Calculated properties

Formula & Symmetry & Method & Result \\
\hline
TiCu$_{3}$CsSe$_{4}$ & P2$_{1}$/m, no. 11 & r2SCAN+rVV10 & C$_{11}$ 81.8 GPa; C$_{12}$ 28.8 GPa; C$_{13}$ 19.4 GPa; C$_{22}$ 53.6 GPa; C$_{23}$ 8.5 GPa; C$_{33}$ 36.7 GPa \\
Y6Ga2O & P21/c & r²SCAN & C$_{11}$ 112 GPa; C$_{12}$ 43.5 GPa; C$_{13}$ 40.0 GPa; C$_{22}$ 89.5 GPa; C$_{23}$ 48.1 GPa; C$_{33}$ 110 GPa \\
Mg6GaBi & Amm2 & r²SCAN & C$_{11}$ 70.3 GPa; C$_{12}$ 30.8 GPa; C$_{13}$ 27.2 GPa; C$_{22}$ 66.5 GPa; C$_{23}$ 33.3 GPa; C$_{33}$ 68.6 GPa \\
Pd5HgP & P4/mmm & r²SCAN & C$_{11}$ 219 GPa; C$_{12}$ 167 GPa; C$_{13}$ 120 GPa; C$_{33}$ 227 GPa; C$_{44}$ 42.7 GPa; C$_{66}$ 93.1 GPa \\